DFT results

GFN1-xTB (tight binding) run on VPd7 in I4/mmm finished: c44 = 49.89 GPa, ν_VRH = 0.404, polycrystalline longitudinal sound velocity = 4.071 km s⁻¹, shear sound speed (polycrystalline) = 1.638 km s⁻¹, Debye temperature derived from elastic moduli = 224.6 K
r2SCAN run on SrPdBr6 in R-3 (remark: without LO-TO splitting) finished: maximum zone-center phonon frequency (no LO-TO splitting) = 241 1/cm
PBEsol run on Be3Hg2Se3Te2 in Cm finished: crystallographic density Dx = 6.652 g/cc, mean nearest-neighbour distance = 2.349 Å, unit-cell parameter a = 21.19 Å, length of lattice vector b = 3.976 Å, c = 5.636 Å, angle between the a and c axes of the conventional cell = 104.6 degrees
PBEsol run on PtSO4 in I-4 finished: formation energy = -0.9 eV per atom